According to DFT-r2SCAN, NbNiAl2 in I4/mmm has an electronic DOS in a window of about ±0.2 eV centered on the Fermi energy of 0.699 states/eV per atom and an average band velocity magnitude at EF of 3.107 10⁵ m/s.

According to DFT-PBE, Y3TlZnP4 in P-43m (under biaxial strain of -0.8% in the (001) plane) has a min. optical phonon freq. at Γ (imag. as negative) of 51.59 cm-1 and an average ε∞ of 8.508.